With r2SCAN meta-GGA, we obtain for orthorhombic NiAu14Sn [Amm2] a states at Fermi level with spin-orbit coupling of 0.37 per eV per atom.